Computed values

- Hg3Zn3Se4Te2 (space group P3m1): Stillinger-Weber (force field) mean atomic volume 27.2 Å^3/atom
- Pb<sub>5</sub>Mg<sub>2</sub>Se<sub>2</sub>Te<sub>5</sub> (space group R3m, #160): PBEsol mean atomic volume 38.5 Å^3/atom
- CuPt<sub>5</sub>Si (space group P4/mmm, #123): SG4 (remark: without LO-TO splitting) highest optical phonon frequency at Γ 398 cm^-1
- Ru<sub>4</sub>Ba<sub>2</sub>As<sub>3</sub>P (space group Amm2, #38): N12 DOS near E<sub>F</sub> (about ±0.2 eV) 0.343 states/eV per atom
- Be2CuGaTe4 (space group I-42m): HSE06 cell length a 5.828 Å, unit-cell parameter c 11.70 Å, density 5.529 g/cm3, avg. NN distance r<sub>NN</sub> 2.497 Å
- rhombohedral tetraaluminium tricarbide, [0001]–[11-20] shear strain: +3.38%: LDA calculated VBM–CBM gap 1.22 eV; vs observed: unstrained Al4C3 (R-3m): band gap = 3.0 eV (approximate value)
- YGe<sub>3</sub> (space group Cmcm, #63), under 2 GPa: HSE06 mean atomic volume 20.0 Å^3/atom
- CoMg<sub>4</sub>STe<sub>4</sub> (space group I-4, #82): r2SCAN largest single-site spin moment (m<sub>max</sub>) 2.396 Bohr magnetons
- TiNiGe (space group P-62m), at 5 GPa: r2SCAN mean atomic volume 13.3 Å^3/atom
- Hf<sub>3</sub>C<sub>2</sub>Sb (space group P6<sub>3</sub>/mmc, #194), under biaxial strain of -0.75% in the (0001) plane: PBEsol DOS near E<sub>F</sub> (about ±0.4 eV) 0.318 states/eV per atom, strain energy 1.928 meV atom⁻¹, mean biaxial stress (tension positive) -2.679 GPa
- TiSHCl (space group R3m): PBEsol+DMFT largest persistent d-electron local moment in the paramagnet 0.043 Bohr magnetons, highest instantaneous on-site magnetic moment of the d electrons 1.488 Bohr magnetons
- In<sub>2</sub>GeS<sub>4</sub> (space group I-4m2, #119), under 4 GPa: PBEsol DOS near E<sub>F</sub> (about ±0.2 eV) 0.176 states/eV per atom
- TaLaN<sub>2</sub>O (space group P4mm, #99): LDA electron effective mass 0.18 m₀
- Fe<sub>2</sub>MgB<sub>2</sub> (space group I4/mmm, #139): LDA DOS near E<sub>F</sub> (about ±0.4 eV) 0.559 states/eV per atom, largest single-site spin moment (m<sub>max</sub>) 1.193 Bohr magnetons, MAE (positive for easy axis) 0.087 meV atom⁻¹, MCA energy density (+ easy axis, − easy plane) 1.476 MJ/m³, element-resolved orbital moment for the most magnetic element 0.039 Bohr magnetons
- Y<sub>6</sub>CAs<sub>2</sub>S<sub>3</sub> (space group C2/m, #12): r2SCAN mean atomic volume 21.8 Å^3/atom
- Be12Ta (space group I4/mmm): r2SCAN density 4.283 g/cm3, avg. NN distance r<sub>NN</sub> 2.162 Å, cell length a 7.302 Å, unit-cell parameter c 4.205 Å, mean distance d<sub>avg</sub> of the 20 nearest atoms from the Ta site 2.680 Å; vs observed: density = 4.18 g/cm³ (given as specific gravity), a = 7.334, c = 4.267 Å (ThMn12 type)